Computed values

| formula | system | functional | remark | stable charge state q for E<sub>F</sub> = E<sub>V</sub> (Si) [e] | stable charge q with the Fermi energy at the bottom of the Si conduction band [e] |
|---|---|---|---|---|---|
| B on Si's site near the interface of HfO2 on Si(001) | 0.0 Å into the amorphous HfO2 from interface 1, the upper (001) face of Si against HfO2 | DFT-r2SCAN | one site in one model; shallow levels aren't counted; includes a wider rearrangement of the stack | 1 | -1 |
| V_O+F near the interface of the HfO<sub>2</sub>/SiO<sub>2</sub>/Si(001) stack (model 2) | depth 0.0 Å in the Si, upper (001) face against SiO<sub>2</sub>, interface 1 | DFT-HSE06 | one site in one model; shallow levels aren't counted | 1 | -1 |
| interstitial hydrogen near the interface between SiO<sub>2</sub> and Si(001) | host a-SiO<sub>2</sub>, depth from interface 1: 2.7 Å, bonded neighbors: 1 O at q = +1, 1 Si at q = -1 | TASK | one site in one model; shallow levels aren't counted; its depth differs with its charge | 1 | -1 |
| missing N atom near the interface of a Si<sub>3</sub>N<sub>4</sub> film on Si(001) | 2.1 angstroms inside the Si<sub>3</sub>N<sub>4</sub> (amorphous) from interface 1 | HISS | one site in one model; shallow levels aren't counted; a lower state of another sort isn't counted | 1 | 0.00 |
| interstitial Si near the interface of Si4O5N2 on Si(001) | 1.6 Å into Si from interface 1, 5 Si bonds at q = +2, 4 Si bonds at q = -1 | HISS | one site in one model; shallow levels aren't counted; the defect moves or rebonds away from this site; its depth differs with its charge | 2 | 0.00 |